DFT results

Crystal; Case; Functional; Remark; ΔEel for the reaction [eV]; Gibbs free energy change at 200 °C for gaseous reactants and products each at 1 bar [eV]; Gibbs free energy change at 300 °C for gaseous reactants and products each at 1 bar [eV]; Gibbs free energy change at 400 °C for gaseous reactants and products each at 1 bar [eV]
reaction NiCp2(g) + 5 N2H4(g) → Ni(s) + 10 HCN(g) + 10 H2(g); -; rev-vdW-DF2; this method missed its lab check, putting depositions too far uphill; 9.71; -2.52; -4.49; -6.48
the reaction NiCp(NO)(g) + 6/5 SiH3Cl(g) → NiSi(s) + 4/5 CpH(g) + 1/5 SiCl2(g) + CO(g) + 4/5 HCl(g) + NH3(g); -; rev-vdW-DF2; this method missed its lab check, putting depositions too far uphill; -1.98; -2.96; -3.19; -3.41
the reaction Ru(PhEt)(chd)(g) + 37/3 O3(g) → Ru(s) + 14 CO2(g) + 9 H2O(g); PhEt: ethylbenzene, chd: 1,3-cyclohexadiene; RPBE//rev-vdW-DF2; this method missed its lab check, putting depositions too far uphill; -94.21; -100.26; -101.63; -102.98
the reaction HfCp2Cl2(g) + 22/7 SiH2I2(g) → HfSi(s) + 10/7 CpH(g) + SiI4(g) + 10/7 C2H4(g) + 8/7 SiI2(g) + 2 HCl(g); -; rev-vdW-DF2; this method missed its lab check, putting depositions too far uphill; 4.81; 2.92; 2.51; 2.11
reaction W((CH3)3CN)2(N(CH3)2)2(g) + 4 N2H4(g) → W(s) + 12 HCN(g) + 17 H2(g); -; optB88-vdW//rev-vdW-DF2; this method missed its lab check, putting depositions too far uphill; 19.95; -0.33; -3.63; -6.96
reaction CoCp(CO)2(g) + 2 SiH3N(CH3)2(g) → CoSi2(s) + CpH(g) + 2 HN(CH3)2(g) + 2 CO(g) + 3/2 H2(g); -; rev-vdW-DF2; this method missed its lab check, putting depositions too far uphill; 0.50; -1.58; -2.01; -2.44
reaction NiCp2(g) + 3 SiH2I2(g) → NiSi2(s) + CpH(g) + 5/2 C2H4(g) + SiI2(g) + 2 I2(g); -; optB88-vdW//rev-vdW-DF2; this method missed its lab check, putting depositions too far uphill; 1.66; 0.27; -0.07; -0.40
the reaction CoCp(CO)2(g) + 9/2 chd(g) → Co(s) + 9/2 C6H6(g) + 5/2 C2H4(g) + 2 CO(g) + 2 H2(g); chd: 1,3-cyclohexadiene; RPBE//rev-vdW-DF2; this method missed its lab check, putting depositions too far uphill; -0.13; -4.30; -5.03; -5.77
reaction 1/2 [Cu(Me-amd)]2(g) → Cu(s) + CH3NCCH2(g) + HCN(g) + 3/2 H2(g); Me-amd: N,N'-dimethylacetamidinate; optB88-vdW//rev-vdW-DF2; this method missed its lab check, putting depositions too far uphill; 3.01; 0.34; -0.11; -0.57
reaction Ir(hfac)(CO)2(g) + 5/2 O3(g) → Ir(s) + CF3CHO(g) + 3/2 CF2O(g) + 1/2 CO2(g) + 3 CO(g) + 5/2 O2(g); hfac: hexafluoroacetylacetonate; rev-vdW-DF2; this method missed its lab check, putting depositions too far uphill; -5.33; -9.43; -10.23; -11.02
reaction 7/2 [Al(N(CH3)2)3]2(g) + ZrF4(g) → ZrAl3(s) + 4 AlF(g) + 21 CH3NCH2(g) + 21/2 H2(g); -; r²SCAN+rVV10//rev-vdW-DF2; this method missed its lab check, putting depositions too far uphill; 46.93; 19.66; 14.84; 10.01
conversion of ZrBr4(g) + 2 SiHCl3(g) + 4 H2(g) into ZrSi2(s) + 4 HBr(g) + 6 HCl(g); -; optB88-vdW//rev-vdW-DF2; this method missed its lab check, putting depositions too far uphill; 8.69; 6.65; 6.24; 5.84
the reaction 2 NiCp(NO)(g) + 5/2 [AlH(CH3)2]2(g) → Ni2Al3(s) + 2 AlCp(g) + 2 CO(g) + 3/2 H2(g) + N2(g) + 8 CH4(g); -; r²SCAN+rVV10//rev-vdW-DF2; this method missed its lab check, putting depositions too far uphill; -5.74; -11.42; -12.55; -13.66
reaction 5 MoO2Br2(g) + 18 SiH3N(CH3)2(g) → Mo5Si3(s) + 18 HN(CH3)2(g) + 5 SiBr2(g) + 10 SiO(g) + 18 H2(g); -; rev-vdW-DF2; this method missed its lab check, putting depositions too far uphill; 16.35; -0.75; -4.29; -7.79
reaction Rh(hfac)(CO)2(g) + 5/4 HCHO(g) → Rh(s) + 2 CF3CHO(g) + 1/2 C2H2(g) + 13/4 CO(g) + 1/4 H2(g); hfac: hexafluoroacetylacetonate; RPBE//rev-vdW-DF2; this method missed its lab check, putting depositions too far uphill; 3.24; 0.00; -0.61; -1.21